Computed values

DFT-PBE gives La₄Rh₃ [I-43d, No. 220] an electronic density of states near the Fermi level (within about 0.4 eV) of 0.583 states/eV per atom. DFT-r2SCAN gives Ru₄Pt₂NiAl₇ [P4mm, No. 99] (pressure: 6 GPa) an electronic density of states near the Fermi level (within about 0.4 eV) of 0.404 states/eV per atom. rSCAN gives In₅Bi₃ [I4/mcm, No. 140] an electronic density of states near the Fermi level (within about 0.4 eV) of 0.478 states/eV per atom. DFT-PBE predicts that K4CrPtF12 [R-3m] (+1.5% biaxial strain in the (0001) plane, other dimensions held) (remark: doubtful) has an electronic density of states near the Fermi level (within about 0.4 eV) of 0.218 states/eV per atom and a spin polarization around the Fermi energy of 97.46 %. DFT-PBEsol predicts that VRu2IrO8 [Imm2] (at 10 GPa) has an electronic density of states near the Fermi level (within about 0.4 eV) of 0.477 states/eV per atom. r2SCAN+D3(BJ) predicts that InB₅N₄P₂ [Amm2, No. 38] has an electronic density of states near the Fermi level (within about 0.4 eV) of 0.118 states/eV per atom. optB88-vdW predicts that TaNbS4 [P-3m1] (+1.2% uniaxial strain along [1-100]) has an electronic density of states near the Fermi level (within about 0.4 eV) of 0.485 states/eV per atom. PBE+D3(BJ) gives TiW₂NbS₈ [P3m1, No. 156] an electronic density of states near the Fermi level (within about 0.4 eV) of 0.298 states/eV per atom. DFT-PBEsol gives Pd₃NiSi₈ [Pmmm, No. 47] an electronic density of states near the Fermi level (within about 0.4 eV) of 0.311 states/eV per atom. PBE+rVV10L predicts that RbNbF₃ [Pm-3m, No. 221] (remark: doubtful: a missing or small moment may come from starting with too little spin, or none) has an electronic density of states near the Fermi level (within about 0.4 eV) of 0.992 states/eV per atom. SCAN predicts that NbMoCu3Al3 [Pm] (+1.5% shear strain between [100] and [010]) has an electronic density of states near the Fermi level (within about 0.4 eV) of 0.511 states/eV per atom. DFT-r2SCAN gives VTaO4 [I-4m2] (spins alternating (001) planes) (remark: doubtful) an electronic density of states near the Fermi level (within about 0.4 eV) of 0.236 states/eV per atom.